First-principles data

a-SiO$_{2}$ with 4.1 surface OH sites per nm², etch step (*O)SiF3 + COF2(g) → *OCOF + SiF4(g) (COF2 breaking the last Si-O back bond; once the site has reacted with 2 HF), initial d(Si-F) = 1.56, 1.57, 1.57 Å and d(Si-O) = 1.60 Å at the reacting Si, 1.60 Å bond broken, cell area 1.45 nm² | HSE06-D3(BJ)//r2SCAN+rVV10 with a CCSD(T) cluster correction (remark: r2SCAN+rVV10 missed its lab check on barriers; one patch of a glass that a learned potential made; one site of one small amorphous model; the surface is metastable, as it has a lower form) | activation barrier (from the adsorbed state): 1.99 eV | transition-state energy (relative to the separated reactants): 1.59 eV | reverse barrier (from the adsorbed products): 2.05 eV | overall barrier (largest rise from any state to a later one, desorption included): 1.99 eV
Si(100)-(2×1), with one H on each dimer atom, etch step (*Si)2(*SiH)CF + HF(g) → (*Si)(*SiH)CHF + *SiF (HF breaking the C-Si back bond; C in place of the reacting Si atom), 1.18 nm² cell | RPBE//r2SCAN+rVV10 (remark: r2SCAN+rVV10 missed its lab check on barriers) | activation barrier (from the adsorbed state): 1.72 eV | transition-state energy (relative to the separated reactants): 1.67 eV | reverse barrier: 2.04 eV